Calculated properties

[DFT (PBE)] (001) CrB-type SrSi surface in Cmcm, t_film = 10.1 Å (remark: doubtful): density of states within about 0.2 eV of the Fermi level = 0.330 states/eV per atom
[DFT (PBEsol)] Li2ZrTeO6 in R3, neutral Te vacancy, 40-atom cell: net spin moment of the cell = 6.001 μB, largest spin moment on one atom = 0.687 μB
[DFT (PBE)] wurtzite InP in P63mc, (10-10) surface, 14.3 Å film (remark: doubtful: it includes the strain energy of another functional's geometry): surface energy = 0.50 J/m² [expt.: InP (F-43m): surface energy = 0.86 J/m² (single crystal, (110) face, indentation bend fracture)]
[DFT (PBE)] GaAlSb2 (gallium aluminum antimonide) in R3m, neutral gallium-on-antimony antisite defect (GaSb) (next to 3 Al and 1 Ga), 28-atom supercell, referenced to the pure elements: defect formation energy = 1.70 eV
[PET-OMat-S+D3(BJ) (machine-learned potential)] C in Fd-3m, B substituting for C, 1 in 54: substitution energy = 1.25 eV
[DFT (PBE)] InGa2Al2As5 (indium gallium aluminum arsenide) in Cm: hole mass (harmonic mean over directions) = 0.102 m_e
[HSEsol] Sb2SeTe2 in R-3m, sheet, 2L: ionization potential = 5.40 eV
[DFT (PBEsol)] Pb3S2Se in P2/m, antimony at the selenium position (SbSe), 1-in-4 replacement: lattice constant a = 7.328 Å, lattice constant b = 4.201 Å, lattice constant c = 10.41 Å, mean distance from the doped site to its 6 nearest neighbours = 3.037 Å, change in volume per atom = 0.360 %
[DFT-LDA] MgAu2TiGe2 (magnesium gold titanium germanide) in R3m, silicon at the germanium position (SiGe) (10-fold site), 1-in-8 replacement (remark: doubtful: it includes the strain energy of another functional's geometry): substitution energy = 0.01 eV
[HSE06@PBE] (10-10) wurtzite SiGe surface, H-capped slab of thickness 13.5 Å (remark: doubtful: differences from other cells or methods may come from unequal k-meshes, smearings or other settings): theoretical band gap = 1.34 eV [expt.: Si0.5Ge0.5 (alloy, amorphous): optical gap = 1.45 eV (film, hydrogenated a-Si,Ge:H, about 50 at.% Ge, glow discharge, Tauc plot)]
[r2SCAN meta-GGA] BaSi (barium silicide) in Cmcm, (100) slab, t_film = 7.4 Å: surface energy = 0.92 J/m²
[DFT-LDA] MoSiC2 in P-4m2, antimony at the molybdenum position (SbMo), 1-in-8 replacement: density of states within about 0.4 eV of the Fermi level = 0.584 states/eV per atom
[DFT (PBE)] ZrTiSi4 in Amm2, (010) surface, 5.4 Å film: density of states within about 0.2 eV of the Fermi level = 0.828 states/eV per atom
[DFT (PBEsol)] zincblende BeTe: static permittivity = 8.6
[r²SCAN+D3(BJ)] Hg3AsSe3SI in P6_3mc, sheet, 3L: mean distance to the nearest neighbour = 2.510 Å, height between the outermost atoms = 13.51 Å, mean spacing of the layers = 5.027 Å
[r2SCAN meta-GGA] Ti3Sb (titanium antimonide) in Pm-3n, neutral titanium-on-antimony antisite defect (TiSb), cell size N_atoms = 32: density of states within about 0.4 eV of the Fermi level = 1.375 states/eV per atom